DFT results

* tetragonal Ag₂Au₈NbTa (space group P4/mmm), 1:1 superlattice: WC calculated energy gap 0.00 eV
* tetragonal AlCr₄Ga (space group P4/mmm), 1:1 superlattice: AM05 calculated energy gap 0.00 eV
* orthorhombic Ir₂SiZr (space group Cmcm): MS2 calculated energy gap 0.00 eV
* L12 Co₃Ti (space group Pm-3m): GGA-PBEsol calculated energy gap 0.00 eV
* tetragonal Cd₂K₂O₄RbTl (space group P4mm), 2:2 superlattice: HSE03 calculated energy gap 1.09 eV
* monoclinic Au₅Cu₅Sn₂ (space group P2), 1:1 superlattice: LAK calculated energy gap 0.00 eV
* tetragonal AlNb₂W (space group P4/mmm): r²SCAN calculated energy gap 0.00 eV
* Nb2Co (space group I4/mcm): HSE calculated energy gap 0.00 eV